First-principles data

[HSE] ferroelectric strontium bismuth tantalate, In-for-Ta substitution: minimum In–O interatomic distance in charge state 0 = 2.08 angstrom, off-center distance of the In dopant, charge state 0 = 0.10 angstrom, minimum In–O interatomic distance in charge state -2 = 2.07 angstrom, off-center distance of the In dopant, charge state -2 = 0.05 angstrom